First-principles data

Within r²SCAN+rVV10, C₁₄H₁₈Br₂HgN₂ (space group P1̄) is found to have an E(VB) − E(VB−1) of 0.00 eV.
Within r2SCAN meta-GGA, Sr2LaOsO6 (space group P21/c) is found to have an Os–O nearest-neighbor distance of 1.97 Å, a La–O nearest-neighbor distance of 2.36 Å and a Sr–O nearest-neighbor distance of 2.53 Å.